First-principles data

With DFT-r2SCAN, we obtain for TmIn2Sn in P4/mmm (remark: 4f moments left out) a magnetization M of 0.00 μB per atom.

Calculations on Ba5BiIr4O18 in P1 with r2SCANh (remark: the magnetic order is undecided) yield a magnetization M of 0.04 μB per atom.

With DFT-r2SCAN, we obtain for Y2Co3Si5 in C2/c (remark: the magnetic order is undecided) a magnetization M of 0.08 μB per atom.

With r2SCANh, we obtain for Cu24AsP7Se16S16 in Cm a magnetization M of 0.00 μB per atom.